Calculated properties

| Compound | Space group | Method | Result |
|---|---|---|---|
| AgCO2N6 | P2/c | r²SCAN | electron mass (at 4° from c) 4.4 m_e; electron mass (at 4° from the normal to the bc plane) 21 m_e; electron mass (along b) 36 m_e |
| Na4ScPu3S8 | R-3m | r²SCAN | mean Bader charge (Na) 0.87 e; mean Bader charge (Sc) 1.89 e; mean Bader charge (Pu) 1.81 e; mean Bader charge (S) -1.35 e |
| MgV2O2(BO3) | Pbam | r2SCAN+U | shear modulus 91.1 GPa; Young's modulus 233 GPa; Poisson ratio 0.28; density 4.14 g/cm³; hydrostatic bulk modulus 175 GPa; universal anisotropy index 0.69 |
| Sr3Ta4O12F2 | R-3m | r²SCAN | gap slope with pressure 23.8 meV/GPa; calculated gap slope with log volume -3.47 eV; calculated least direct gap slope with log volume -3.48 eV; hydrostatic bulk modulus 145 GPa |
| TaRhAu2 | Pmma | r²SCAN | calculated band gap with spin-orbit coupling 0.00 eV |
| Y2Rh5ZnB2 | P4/mbm | r²SCAN | unscreened plasma energy of free electrons 3.76 eV; least unscreened plasma energy over polarisations 3.19 eV; lowest plasmon 13.28 eV; sunlight absorbed by an opaque piece 46 %; daylight through a 10 nm film 26 %; width of hyperbolic range 0.00 eV |
| Cs3FeO4 | Imm2 | r2SCAN+U shifted to the HSE06 gap | refractive index at long wavelengths 1.84; electronic permittivity 3.40; refractive index at 589 nm 1.92; birefringence at long wavelengths 0.096; birefringence at 589 nm 0.158; onset of direct absorption at 1 per μm 2.32 eV |
| niobium diselenide (NbSe2) | P63mc | r2SCAN+rVV10 | net magnetic moment 0.29 μB per atom |
| Ba3Zn2Bi4 | C2/m | r2SCAN+rVV10 | formation energy -0.78 eV per atom |
| Ba2LaBiO6 | C2/m | r2SCAN with spin–orbit coupling | valence spin splitting 0.00 meV; valence spin splitting coefficient α 0.00 eV Å; conduction spin splitting 0.00 meV; conduction spin splitting coefficient α 0.00 eV Å |
| Na3La2SmS6 | C2/m | r2SCAN+rVV10 | volume 24.5 Å³ per atom |
| ScCrMn | I212121 | r²SCAN | states at the Fermi level 0.43 per eV per atom |
| VCu3Zn2 | P4/mmm | r²SCAN | permittivity at 633 nm (ε1) -7.4; permittivity at 633 nm (ε2) 17 |
| ZnIn | Pm-3m | r²SCAN | interband ε2 (0.5 eV) 198; interband ε2 (0.75 eV) 57; interband ε2 (1 eV) 20; interband ε2 (1.25 eV) 11; interband ε2 (1.5 eV) 7.5; interband ε2 (2 eV) 3.0 |
| Ru2CrGa | Fm-3m | r2SCAN with spin–orbit coupling | magnetic anisotropy constant 1.72 MJ/m³; magnetic anisotropy energy 0.57 meV per magnetic atom |
| LaRh2GeBi | P4/nmm | r²SCAN | nearest neighbours (Rh–Ge) 2.49 Å; nearest neighbours (Rh–Bi) 2.68 Å; nearest neighbours (La–Ge) 3.25 Å |
| Rb2Li3GaS4 | Ibam | r²SCAN | hole mass (along c) 1.1 m_e; hole mass (along a) 2.1 m_e; hole mass (along b) 4.2 m_e |
| Mg3Ga | Pm-3m | r²SCAN | permittivity at 633 nm (ε1) -30; permittivity at 633 nm (ε2) 20 |
| SrRh6GeSb3 | P-6m2 | r²SCAN | shear modulus 67.8 GPa; Young's modulus 178 GPa; Poisson ratio 0.31; density 9.76 g/cm³; hydrostatic bulk modulus 160 GPa; universal anisotropy index 0.08 |
| Ni5As | Cmmm | r²SCAN | plasma frequency 4.11 eV; rms Fermi velocity 2.57 ×10⁵ m/s; resistivity times mean free path 9.70 ×10⁻¹⁶ Ω m²; lowest plasma frequency 3.74 eV; highest plasma frequency 4.61 eV; resistivity times mean free path along best axis 7.74 ×10⁻¹⁶ Ω m² |
| TiRh5 | Cmmm | r²SCAN | formation energy -0.44 eV per atom |
| BaSrCa2Pd | P4/mmm | r²SCAN | states at the Fermi level per eV per atom of its element (Ba 5d) 0.79; states at the Fermi level per eV per atom of its element (Sr 4d) 0.83; states at the Fermi level per eV per atom of its element (Ca 3d) 0.36; states at the Fermi level per eV per atom of its element (Pd 4d) 0.047 |
| MgIn19 | P4/mmm | r²SCAN | nearest neighbours (In–In) 3.25 Å; nearest neighbours (Mg–In) 3.25 Å |
| Ca3EuTi4O12 | Pm | r²SCAN | electrons per atom (filled shells, Eu 5d) 1.0; band centre from the Fermi level (filled shells, Eu 5d) -5.38 eV; electrons per atom (filled shells, Eu 4f) 6.6; band centre from the Fermi level (filled shells, Eu 4f) -0.29 eV; electrons per atom (filled shells, Ti 3d) 2.0; band centre from the Fermi level (filled shells, Ti 3d) -5.83 eV |